DFT results

Calculations on Ba3Mo on amorphous Al2O3 with r²SCAN (remark: a learned potential made the glass; this method failed a lab check: effective work function on HfO₂) yield an effective work function (EWF) of 3.27 eV.
With r2SCAN+rVV10, we obtain for a potassium(110)/molybdenum diselenide (0001) stack (remark: this method failed a lab check: work of separation) a work of separation of 0.607 J/m2.
Calculations on a Pb2OClF(010)/barium stannate (100) stack with r2SCAN+rVV10 yield a work of separation of 0.572 J/m2, a shortest interatomic distance across the interface of 2.48 angstrom and a potential step due to the interface dipole of 0.0917 eV.
Calculations on a zirconium diboride (10-11)/trigonal lanthanum oxide (01-11) stack with r2SCAN+rVV10 yield a shortest interatomic distance across the interface of 1.50 angstrom and a potential step due to the interface dipole of 1.72 eV.
Calculations on the Li2PdO2(001)/trigonal silica(01-11) interface with r2SCAN+rVV10 with HSE06 band edges yield a ΔEv (Li2PdO2 relative to SiO2) of 3.48 eV and a ΔEc (Li2PdO2 relative to SiO2) of -1.14 eV.
Calculations on a NiMnSb(111)/scandium oxysulfide (0001) stack with r2SCAN+rVV10 (remark: this method failed a lab check: work of separation) yield a work of separation of 0.995 J/m2.
With r²SCAN, we obtain for Pt on InGaAs2(110) a specific interface energy γi of -0.556 J/m2.
With r2SCAN with HSE06 band edges, we obtain for the Sr3Au/a-ZrO2 interface (remark: a learned potential made the glass; doubtful) a p-type Schottky barrier of 4.42 eV.
Calculations on R-3m Sb(0001) on P212121 BaSiO3(001) with r2SCAN+rVV10 (remark: this method failed a lab check: work of separation) yield a work of separation of 0.272 J/m2.
With r2SCAN+rVV10, we obtain for a ThCu2P2(10-11)/hexagonal molybdenum ditelluride (0001) stack, fit 2 a work of separation of 0.520 J/m2, a shortest interatomic distance across the interface of 2.86 angstrom and a potential step due to the interface dipole of -0.165 eV.
Calculations on a tantalum(110)/Ba3As2O8(01-12) stack with r2SCAN+rVV10 yield a shortest interatomic distance across the interface of 2.11 angstrom and a potential step due to the interface dipole of 2.76 eV.
Calculations on a zinc diarsenide (100)/Sr3P4(010) stack with r2SCAN+rVV10 yield a work of separation of 0.741 J/m2, a shortest interatomic distance across the interface of 2.32 angstrom and a potential step due to the interface dipole of 1.13 eV.
Calculations on I41/amd Mo2N(001) on F-43m ZnSe(110) with r2SCAN+rVV10 yield a shortest interatomic distance across the interface of 2.09 angstrom and a potential step due to the interface dipole of -1.03 eV.
Calculations on Co2MnSi(110) on top of PbTi3O7(100), fit 2 with r2SCAN+rVV10 with HSE06 band edges (remark: this method failed a lab check: a barrier's change between two metals on one substrate) yield an n-type Schottky barrier of 1.18 eV and a p-type Schottky barrier of 2.10 eV.
Calculations on a palladium(100)/calcium selenide (100) stack with r2SCAN+rVV10 yield a shortest interatomic distance across the interface of 2.45 angstrom and a potential step due to the interface dipole of 1.81 eV.
Calculations on the single-layer tin monoxide/ruthenium(11-20) interface with r2SCAN+rVV10 with HSE06 band edges (remark: the sheet didn't stay whole; this method failed a lab check: a barrier's change between two contacts, against spectra) yield an n-type Schottky barrier of 2.59 eV and a p-type Schottky barrier of 1.40 eV.
Calculations on a copper cadmium tin sulfide (103)/ScAl3N4(010) [wurtzite (11-20)] stack with r2SCAN+rVV10 yield a work of separation of 0.959 J/m2, a shortest interatomic distance across the interface of 1.78 angstrom and a potential step due to the interface dipole of 1.31 eV.
Calculations on P4/mmm Ba2Nb5O9(001) on Cmc21 Si2N2O(010) with r2SCAN+rVV10 with HSE06 band edges (remark: this method failed a lab check: a barrier's change between two metals on one substrate) yield an n-type Schottky barrier of 4.14 eV and a p-type Schottky barrier of 2.51 eV.
With r2SCAN with HSE06 band edges, we obtain for the W3Hf/a-Al2O3 interface (remark: a learned potential made the glass; doubtful) a p-type Schottky barrier of 4.59 eV.
With r2SCAN+rVV10, we obtain for a vanadium pentoxide (001)/iron diphosphide (010) stack a work of separation of 1.00 J/m2, a shortest interatomic distance across the interface of 1.54 angstrom and a potential step due to the interface dipole of 1.85 eV.
Calculations on palladium silicide (10-10) on top of thorium silicate (100) with r2SCAN+rVV10 with HSE06 band edges (remark: this method failed a lab check: a barrier's change between two metals on one substrate) yield an n-type Schottky barrier of 2.06 eV and a p-type Schottky barrier of 4.75 eV.
With r2SCAN+rVV10, we obtain for a ZrW2(111)/LaRh2(111) stack a work of separation of 4.83 J/m2, a shortest interatomic distance across the interface of 2.66 angstrom and a contact potential Vc of -0.161 eV.
Calculations on a Ta2Te3(20-1)/bcc tungsten(110) stack with r2SCAN+rVV10 yield a work of separation of 1.53 J/m2, a shortest interatomic distance across the interface of 2.67 angstrom and a contact potential Vc of -0.266 eV.
With r2SCAN+rVV10, we obtain for Cmcm TiSi2(010) on Pnma SrCaSn(100) a shortest interatomic distance across the interface of 2.71 angstrom and a potential step due to the interface dipole of 2.04 eV.
Calculations on the 2D heterostructure gallium selenide/MoSi2N4 with r2SCAN+rVV10 yield a binding energy between the layers of 15.9 meV/Å², an interlayer distance of 3.43 angstrom and an interface dipole barrier of 0.106 eV.
Calculations on F-43m InAs(110) on P-4m2 CdZnTe2(112) [zincblende (110)] with r2SCAN+rVV10 yield a work of separation of 1.04 J/m2, a shortest interatomic distance across the interface of 2.44 angstrom and a potential step due to the interface dipole of -0.0653 eV.
Calculations on the interface of Si1−xGex (x = 0.875) with Si1−xGex (x = 0.75), pseudomorphic on Si0.25Ge0.75(110) with HSE06 + SOC yield a ΔEc (Si0.25Ge0.75 relative to Si0.125Ge0.875) of -0.0143 eV, a ΔEv (Si0.125Ge0.875 relative to Si0.25Ge0.75) of 0.130 eV, a calculated band gap of Si0.125Ge0.875 of 0.826 eV and a calculated band gap of Si0.25Ge0.75 of 0.943 eV.
With r2SCAN+rVV10, we obtain for a KNdS2(10-14)/beryllium oxide (10-10) stack a work of separation of 1.13 J/m2, a shortest interatomic distance across the interface of 2.32 angstrom and a potential step due to the interface dipole of -0.794 eV.
With r2SCAN+rVV10 with HSE06 band edges, we obtain for the palladium(001)–lanthanum oxide (0001) interface an n-type Schottky barrier of 2.67 eV.
Calculations on a film of tungsten disilicide on SiGe(110) with r²SCAN yield a specific interface energy γi of 1.81 J/m2.
With r2SCAN+rVV10, we obtain for a potassium chloride (100)/zinc thioaluminate (100) stack a work of separation of 0.186 J/m2, a shortest interatomic distance across the interface of 2.32 angstrom and a potential step due to the interface dipole of -1.37 eV.
With r2SCAN+rVV10, we obtain for the bismuth(0001)–baddeleyite-structured hafnium oxide (−111) interface an interfacial distance of 2.34 angstrom.